Simulation summary

According to r2SCAN+D4, rhombohedral SSb$_{4}$Te$_{2}$ (No. 166) has an elongation of the equilibrium shape of 1, a flatness of the equilibrium shape of 2.86, a share of the equilibrium shape on its main form of face of 56 %, a mean surface energy of the equilibrium shape of 0.28 J/m², a formation energy of a 5 nm particle of -0.037 eV per atom and a sphericity of the equilibrium shape of 0.77.
According to r2SCAN, harmonic, monoclinic Ag$_{2}$HgSe$_{2}$ (No. 14) has a lowest optical phonon at Γ (negative if imaginary) by r2SCAN of 21 cm⁻¹, a highest phonon at Γ without the LO shift by r2SCAN of 223 cm⁻¹, a lowest phonon among the waves that double the cell (negative if imaginary) by r2SCAN of 14 cm⁻¹, a most imaginary phonon (negative, or 0 if there is none) by r2SCAN of 0 cm⁻¹, a top of the phonon spectrum by r2SCAN of 229 cm⁻¹ and a mean phonon frequency by r2SCAN of 95 cm⁻¹.
At the r2SCANh level, hexagonal N$_{2}$NbSc (No. 194) shows a net moment of 0.00 μB per atom.
According to G0W0@r2SCAN, monoclinic Ga$_{2}$Ge$_{2}$O$_{7}$ (No. 14) has a theoretical band gap by G0W0 of 5.50 eV.
At the r2SCAN meta-GGA level, tetragonal Be$_{2}$GaTi$_{2}$ (110) (No. 127) shows a surface energy of 2.38 J/m².
At the r2SCAN meta-GGA level, CoGeO3 (C2/c) shows an elongation of the equilibrium shape of 1.32, a flatness of the equilibrium shape of 1.099, a share of the equilibrium shape on its main form of face of 53 %, a mean surface energy of the equilibrium shape of 0.98 J/m² and a formation energy of a 5 nm particle of -1.446 eV per atom.
According to r2SCAN meta-GGA, RuEuPrH6 (110) (F-43m) has a work function of 2.89 eV.
According to r2SCAN+U, at the ground state's structure, orthorhombic BCaO$_{4}$Y (No. 62) has an estimated depth of Ce³⁺'s 5d level below the conduction band of 0.41 eV.
At the r2SCAN+rVV10 level, defect chalcopyrite Al$_{2}$HgSe$_{4}$ (114) shows a surface energy of 0.67 J/m².
According to r2SCAN meta-GGA, Ir3SmP (001) (I4mm) has a surface energy of 2.07 J/m².
At the r2SCAN meta-GGA level, orthorhombic Cu$_{3}$Pb (No. 59) shows an energy of formation of 0.18 eV per atom.
According to DFT (PBEsol), tetragonal AsHfTi$_{2}$ (No. 86) has a bulk modulus of 142 GPa.
According to DD-r2SCANH with spin-orbit coupling, tetragonal Be$_{4}$CdTe$_{5}$ (No. 82) has an excess of the least direct gap over the band gap by DD-r2SCANH of 0.68 eV.
According to HSE06 hybrid DFT, rhombohedral InO$_{3}$Sc (No. 148) has a net moment of 0.00 μB per atom.
According to r2SCAN+rVV10, tetragonal Cd$_{2}$CuGaSe$_{4}$ (No. 121) has an energy of formation of -0.62 eV per atom.
According to r2SCAN meta-GGA, orthorhombic Co$_{3}$O$_{8}$Ru (No. 71) has a largest atomic moment of 0.43 μB, a magnetisation of 0.11 T and a size of the spin polarisation at Fermi level of 61 %.
According to evGW0 from r2SCAN, NaCaIrH6 (F-43m) has a least direct gap by evGW0 of 5.89 eV.
At the r2SCAN meta-GGA level, D019 Co$_{3}$Pt (0001) (remark: on (0001), next to Co) shows an energy of CO2's fragments side by side in r2SCAN of -0.43 eV.
At the r2SCAN meta-GGA level, orthorhombic O$_{22}$Ti$_{13}$ (No. 64) shows a volume of 11.5 Å³ per atom.
According to a search for surface states (r2SCAN), zircon O$_{4}$ScV has a theoretical semilocal surface band gap of 2.71 eV.
At the r2SCAN meta-GGA level, Mn3Ni9Ga4 (P4/mmm) shows a density of 8.58 g/cm³, an energy above competing phases of 7 meV/atom, a cohesive energy of 4.29 eV/atom and a states at Fermi level of 0.37 per eV per atom.
At the HSE06 hybrid DFT level, tetragonal CuGaMg$_{2}$Se$_{4}$ (No. 121) shows a theoretical band gap of 2.21 eV.
According to RPBE, monoclinic Bi$_{2}$CoNi$_{2}$S$_{2}$ (010) (No. 12) (slab: large) has an adsorption energy of O by RPBE of 1.077 eV.
According to r2SCAN meta-GGA, CaAuCd (Pnma) has a theoretical band gap of 0.00 eV.
At the the study of a defect in DD-RSH-CAM (with r2SCAN+rVV10's lattice and size correction) level, the point defect H$_\text{i}$ in monoclinic CaMgO$_{7}$Si$_{2}$Sr (No. 4) shows a defect's acceptor level by DD-RSH-CAM, above the valence-band top of 6.10 eV, a defect's deepest level by DD-RSH-CAM, from the nearer band edge of 2.64 eV, an interstitial hydrogen's donor level below the conduction-band bottom, by DD-RSH-CAM of 2.64 eV and a formation energy of interstitial H⁺ at the valence-band top, from H2 gas, by DD-RSH-CAM of -4.09 eV.
At the DD-r2SCANH with spin-orbit coupling level, rhombohedral BiS$_{3}$Sc (No. 161) shows a theoretical band gap of 1.73 eV.
According to HSE06 hybrid DFT, NiFe8Ga7Te8O48 (C2) has a density of 6.12 g/cm³ and an energy above competing phases of 80 meV/atom.
At the r2SCAN+rVV10 level, CuAu-ordered InGaSb2 (P-4m2) shows a density of 5.63 g/cm³, an energy above competing phases of 18 meV/atom and a cohesive energy of 2.99 eV/atom.
According to r2SCAN meta-GGA, cubic Al$_{2}$CCr$_{3}$ (110) (No. 213) (no spin) has a work function of 4.36 eV.
At the r2SCAN+rVV10 level, orthorhombic La$_{2}$Se$_{5}$Zr (No. 62) shows a net moment of 0.00 μB per atom.
At the QSGW level, In$_{2}$Te$_{5}$(I) (No. 9) shows a least direct gap by QSGW of 1.84 eV.
At the r2SCAN meta-GGA level, the (010) surface of Ga5P3Te3 (Pmm2) (remark: on the GaTe side of (010), nearest to Ga) shows a barrier to splitting adsorbed H2 in r2SCAN of 0.39 eV, a barrier to splitting gaseous H2 in r2SCAN of 0.332 eV and a transition-state energy for splitting H2 in r2SCAN of 0.33 eV.